DFT results

Crystal & System & Method & Remark & Infrared intensity (per cell, field normal to the surface) [km/mol] \\
\hline
amorphous Al₂O₃ surface carrying 7.2 × 10¹⁴ OH/cm² & band of the Al-O stretch of OH bonded to Al (mixed with the antisymmetric Al-O stretch of OH bonded to three Al; the 3rd highest in wavenumber of 3 such; one mode per cell), 1.1 nm² cell & r²SCAN+rVV10 & not checked against measurements; one small patch, and a learned potential made the glass; less sure, as it couples to atoms that were held & 58 \\
NH₂/NH-terminated β-Si₃N₄(0001) (6.0 NH₂ nm⁻², 6.0 NH nm⁻²) & band of the N-H stretch of hydrogen-bonded NH2 bonded to Hf and Si (one mode per cell) at the reacting site before the step N-HfCl3* + NH3 → N-HfCl2(NH2)* + HCl (earlier: HfCl4 binds at N-H and loses Cl as HCl), 1.5 nm² cell & r²SCAN+rVV10 & not checked against measurements & 30 \\
Si(100)-(2×1):H with one H bonded to each Si of every dimer & band of the C-C stretch of CH bonded to two C and Ru (mixed with the bend of CH bonded to two C and Ru; the 2nd highest in wavenumber of 3 such; one mode per cell) at the reacting site after the step Si-H* + Ru(EtCp)(dmpd) → Si-Ru(EtCp)* + Hdmpd (dmpd = 2,4-dimethylpentadienyl), 1.2 nm² cell & r²SCAN+rVV10 & not checked against measurements; the product may have lower forms & 0.3 \\
bare (110)-oriented Mo & band of the torsion of CH3 bonded to C (3 modes per cell) at the reacting site after the step SiH3(NiPr2) → SiH3* + NiPr2*, 1.1 nm² cell & r²SCAN+rVV10 & not checked against measurements; the product may have lower forms & 0.0 \\
hydroxylated (101) face of α-cristobalite SiO₂ with 4.9 OH nm⁻² present as single silanols & band of the bend of OH bonded to Si (mixed with the Si-O stretch of OH bonded to Si; the higher in wavenumber of 2 such; one mode per cell) at the reacting site after the step In-O-H* + HfCl4 → In-O-HfCl3* + HCl (earlier: InMe3 binds at O-H and loses Me as CH4, then H2O replaces the grafted group's Me with OH, releasing CH4 (twice)), 1.6 nm² cell & r²SCAN+rVV10 & not checked against measurements; the product may have lower forms & 3.2 \\
Ge(100)-(2×1), with one H on each dimer atom & band of the rock of CH2 bonded to C and N (mixed with the rock of CH3 bonded to C; one mode per cell) at the reacting site after the step Ge-H* + Hf(NEtMe)4 → Ge-NEtMe* + HfH(NEtMe)3, 1.3 nm² cell & r²SCAN+rVV10 & not checked against measurements; the product may have lower forms & 1.2 \\
amorphous InGaZnO₄ surface carrying 6.9 × 10¹⁴ OH/cm² & band of the O-H stretch of hydrogen-bonded OH bonded to Ga and In (one mode per cell) at the reacting site after the step O-SiH3* + H2O → O-SiH2(OH)* + H2 (earlier: SiH3(NiPr2) binds at O-H and loses NiPr2 as HNiPr2), 1.2 nm² cell & PBEsol & not checked against measurements; one small patch, and a learned potential made the glass; the product may have lower forms & 15 \\
hydroxylated m-HfO₂(1̄11) (2.3 terminal OH and 2.3 μ-OH per nm²) & band of the skeletal bend at CH bonded to two C and Hf (the lower in wavenumber of 2 such; 4 modes per cell) at the reacting site after the step O-H* + HfCp2Cl2 → O-Hf(C5H5)2Cl* + HCl, 1.3 nm² cell & r²SCAN+rVV10 & not checked against measurements; the product may have lower forms & 3.0 \\